Simulation summary

DFT (r2SCAN) gives sodium diffusion by exchange with a vacancy in dititanium nitride (P4₂/mnm) (on the Ti sublattice, in a pair with one Ti vacancy) a magnetic moment of Na in the lowest-energy state of 0 Bohr magnetons, a defect relaxation volume in the ground state of 2.5 Å³ and a d_min(Na-N) in the lowest-energy configuration of 2.15 angstrom.